Simulation summary

Within rev-vdW-DF2, the band of the umbrella of CH3 bonded to N (6 modes per cell) at the reacting site after the step O-H* + Mo(NMe2)4 → O-Mo(NMe2)3* + HNMe2 on α-cristobalite SiO2(101) with 4.9 single silanols per nm² (1.6 nm² cell) (remark: not checked against measurements; the product may have lower forms) is found to have an IR intensity per cell from the dynamic dipole normal to the surface of 1.6 km/mol.